Calculated properties

crystal & case & functional & remark & areal density of contacts from the film's Zr to the electrode's Mo [per nm²] & shortest length of contacts from the film's Zr to the electrode's Mo [Å] & mean length of contacts from the film's Zr to the electrode's Mo [Å] \\
\hline
zero-bias MIM junction of FE Hf$_{0.5}$Zr$_{0.5}$O$_{2}$(001) (Pca2_1) with Mo(110) on both sides & 8 cation planes thick, ordered alloy, bcc Mo strained to fit the film, abrupt single-domain model, polarization counted from cubic fluorite, with Zr in place of all the outermost cations at its top interface, polarized away from the top interface, at the interface that the polarization points toward & r2SCAN+rVV10 & not checked against measurements; the film reconstructed here & 13.9 & 2.81 & 3.19 \\